Simulation summary

1. SrAu$_{4}$Sn (space group F$\bar{4}$3m, no. 216): PET-OMat-S (machine-learned potential) average volume per atom 22.2 Å³ per atom
2. Ti$_{4}$CoHg (space group P4/mmm, no. 123): MACE-MPA-0 (machine-learned potential) average volume per atom 16.4 Å³ per atom
3. SiSn (space group P3m1, no. 156): GFN1-xTB (tight binding) average volume per atom 27.3 Å³ per atom
4. K2In2S3Te (space group C2), +2% biaxial strain in the (010) plane: PET-OMat-S (machine-learned potential) average volume per atom 34.3 Å³ per atom